DFT results

compound & system & theory & remark & E$_{ads}$ (negative for stable adsorption) [eV] \\
\hline
BrF$_3$ adsorbed on silanol-terminated α-cristobalite SiO$_2$(101), 4.9 single (non-geminal) silanols per nm² & coverage 0.61 × 10¹⁴ cm⁻², molecular state & RPBE-D3//r2SCAN+rVV10 & the same calculation in r2SCAN+rVV10 missed its lab check & -0.69 \\